Ga5AlN5P (R3), neutral N vacancy (site 1 of 3), 24-atom cell
functional: DFT-LDA
remark: doubtful
total spin magnetic moment of the cell: 0.000 μ_B
largest single-site spin moment (m$_{max}$): 0.000 μ_B

KVH3 (Pm-3m), Mo substituting for V, 1 in 8
functional: DFT (PBE)
total spin magnetic moment of the cell: 0.999 μ_B
largest single-site spin moment (m$_{max}$): 2.586 μ_B

Ge3Si3N8 (Imm2), C substituting for N (site 4 of 4), 1 in 16
functional: DFT (PBE)
remark: doubtful
total spin magnetic moment of the cell: 0.500 μ_B
largest single-site spin moment (m$_{max}$): 0.078 μ_B

ordered Zn0.5Cd0.5TiO3 (R3), neutral V_Zn, 40-atom cell
functional: DFT-LDA
total spin magnetic moment of the cell: 1.996 μ_B
largest single-site spin moment (m$_{max}$): 0.131 μ_B

Ca$_{6}$SnGeO$_{2}$ (Fm$\bar{3}$m, cubic), Sb atom occupying a Ge lattice site (SbGe), 1 of 4 replaced
functional: r2SCAN meta-GGA
remark: doubtful
total spin magnetic moment of the cell: 0.256 μ_B
largest single-site spin moment (m$_{max}$): 0.011 μ_B

Ba$_{2}$ZnTeO$_{6}$ (I4/mmm, tetragonal), K atom occupying a Ba lattice site (KBa), 1 of 6 replaced
functional: DFT (PBEsol)
remark: doubtful
total spin magnetic moment of the cell: 0.362 μ_B
largest single-site spin moment (m$_{max}$): 0.027 μ_B

Mo4S7Se (Pm), Re substituting for Mo (site 3 of 4), 1 in 8
functional: PBE+D3(BJ)
remark: doubtful
total spin magnetic moment of the cell: 0.143 μ_B
largest single-site spin moment (m$_{max}$): 0.055 μ_B

HgZn5SeTe5 (P3m1), Ga substituting for Zn (site 2 of 5), 1 in 15
functional: RPBE
remark: doubtful
total spin magnetic moment of the cell: 0.333 μ_B
largest single-site spin moment (m$_{max}$): 0.091 μ_B

half-Heusler ZrCoSb (F$\bar{4}$3m, cubic), Si atom occupying a Sb lattice site (SiSb), 1 of 8 replaced
functional: DFT (PBEsol)
remark: doubtful
total spin magnetic moment of the cell: 0.180 μ_B
largest single-site spin moment (m$_{max}$): 0.020 μ_B

Pb$_{2}$ZrTiO$_{6}$ (I4mm, tetragonal), In atom occupying a Pb lattice site (InPb), 1 of 6 replaced
functional: DFT (PBE)
remark: doubtful
total spin magnetic moment of the cell: 0.250 μ_B
largest single-site spin moment (m$_{max}$): 0.041 μ_B

Mg$_{3}$CdZn$_{2}$O$_{6}$ (P3m1, trigonal), neutral vacancy on the Mg sublattice (VMg) (site 2 of 3), supercell of 36 atoms
functional: WC
total spin magnetic moment of the cell: 1.999 μ_B
largest single-site spin moment (m$_{max}$): 0.268 μ_B

KLi$_{2}$PS$_{4}$ (I$\bar{4}$2m, tetragonal), neutral S-on-P antisite defect (SP), supercell of 32 atoms
functional: DFT (PBE)
total spin magnetic moment of the cell: 0.994 μ_B
largest single-site spin moment (m$_{max}$): 0.106 μ_B

pyrite-type CdS$_{2}$, Sb atom occupying a S lattice site (SbS), 1 of 16 replaced
functional: WC
remark: doubtful
total spin magnetic moment of the cell: 0.394 μ_B
largest single-site spin moment (m$_{max}$): 0.039 μ_B

ordered Ga$_{0.75}$Al$_{0.25}$N (Cm, monoclinic), neutral vacancy on the Ga sublattice (VGa) (site 3 of 6), supercell of 32 atoms
functional: PW91
total spin magnetic moment of the cell: 3 μ_B
largest single-site spin moment (m$_{max}$): 0.259 μ_B

InGaAl2O6 (R3), neutral Al vacancy (site 1 of 2), 40-atom cell
functional: LAK
total spin magnetic moment of the cell: 3 μ_B
largest single-site spin moment (m$_{max}$): 0.469 μ_B

SnGeO4 (Cmmm), Al substituting for Ge, 1 in 4
functional: DFT (PBE)
remark: doubtful
total spin magnetic moment of the cell: 0.181 μ_B
largest single-site spin moment (m$_{max}$): 0.023 μ_B